{"formula": "InSb", "sg": "Pmna", "xc": "DFT-HSE06", "density of states N(E) averaged over approximately E_F ± 0.4 eV [states/eV per atom]": 0.444}
{"formula": "Ni2GeSi", "sg": "Pmc21", "case": "+1.6% uniaxial strain along [100]", "xc": "DFT-PBEsol", "remark": "doubtful: the k-mesh, or the interpolation on it, may be too coarse", "density of states N(E) averaged over approximately E_F ± 0.2 eV [states/eV per atom]": 0.264}
{"formula": "C4H4O2", "sg": "P21", "xc": "DFT (LDA)", "remark": "doubtful", "hole eff. mass (directional harmonic avg.) [m0]": 3.307}
{"formula": "CoPd6", "sg": "#12", "xc": "PBEsol+DMFT", "largest lasting magnetic moment of any d shell in the paramagnetic regime [Bohr magnetons]": 1.938, "largest instantaneous d-electron local moment [Bohr magnetons]": 2.029}
{"formula": "SnGa2Y3Ge", "sg": "#8", "xc": "DFT (LDA)", "density of states N(E) averaged over approximately E_F ± 0.2 eV [states/eV per atom]": 0.611}
{"formula": "WHfS2Te2", "sg": "#156", "xc": "vdW-DF", "density of states N(E) averaged over approximately E_F ± 0.2 eV [states/eV per atom]": 0.246}
{"formula": "SnNiAg", "sg": "#216", "xc": "DFT-r2SCAN", "ρ [g/cm3]": 8.676, "average nearest-neighbor distance [Å]": 2.608, "lattice constant a [Å]": 6.022, "average nearest-neighbor distance at the 8-coordinate Ni site [Å]": 2.608}
{"formula": "Mn3TaV2", "sg": "#123", "xc": "MACE-MPA-0 (machine-learned potential)", "ΔE_f [eV per atom]": -0.27}
{"formula": "AlPtW6", "sg": "#200", "xc": "DFT (LDA)", "remark": "doubtful", "density of states N(E) averaged over approximately E_F ± 0.2 eV [states/eV per atom]": 0.393}
{"formula": "CuInSe", "sg": "#166", "xc": "MACE-MPA-0 (machine-learned potential)", "minimum optical phonon frequency ω_min at the Γ point (imaginary modes negative) [1/cm]": -70.89}
{"formula": "Mo4Ta3", "sg": "#139", "xc": "PET-OMat-S (machine-learned potential)", "isotropic shear modulus μ (Hill approximation) [GPa]": 76.38, "Young's modulus (Voigt–Reuss–Hill average) [GPa]": 206.1, "stiffness matrix element C11 [GPa]": 373.5, "stiffness matrix element C12 [GPa]": 156.9, "stiffness matrix element C13 [GPa]": 156.0, "stiffness matrix element C33 [GPa]": 368.3}
{"formula": "C7H10NO5P", "sg": "P-1", "xc": "HSE06+D3(BJ)", "calculated lowest direct bandgap [eV]": 4.810}
{"formula": "B2Al4As5P", "sg": "#156", "xc": "DFT-HSE06", "calculated band-gap energy [eV]": 1.09}
{"formula": "Ti2BiSb3", "sg": "Fmm2", "case": "+0.5% biaxial strain in the (001) plane", "xc": "DFT-HSE06", "calculated band-gap energy [eV]": 0.00}
{"formula": "AlCo", "sg": "Pnma", "xc": "PBEsol+DMFT", "largest lasting magnetic moment of any d shell in the paramagnetic regime [Bohr magnetons]": 0.250, "largest instantaneous d-electron local moment [Bohr magnetons]": 1.374, "quasiparticle mass renormalization": 1.517}
{"formula": "Cs3AsO2S2", "sg": "#44", "xc": "DFT-PBEsol", "remark": "doubtful", "hole eff. mass (directional harmonic avg.) [m0]": 1.545}